Q: What does r2SCAN+rVV10 give for Ga1 K1 Pb2 in P4/mmm?
A: The net spin moment is 0.00 μ_B/atom.

Task: estimate the r2SCAN+U result for Na3FeF6 in R3 (remark: the magnetic order is undecided).
Answer: net spin moment 0.00 μ_B/atom

Task: estimate the r2SCAN+rVV10 result for Ca2SBr2 in P-3m1.
Answer: net spin moment 0.00 μ_B/atom

Task: estimate the HSE result for Au1 Cr1 Se1 Te1 in R3m.
Answer: net spin moment 0.00 μ_B/atom

Task: estimate the GGA-PBEsol result for N3 Na1 in I4/mcm.
Answer: net spin moment 0.00 μ_B/atom

Q: What does r²SCAN give for Na5 Sb1 Sn1 Sr1 in R3m?
A: The net spin moment is 0.00 μ_B/atom.

Q: What does r²SCAN give for Hg1 Rb2 S4 Sn1 in I-42m?
A: The net spin moment is 0.00 μ_B/atom.

Task: estimate the r2SCAN+D4 result for Sb4Br3 in P-3.
Answer: net spin moment 0.00 μ_B/atom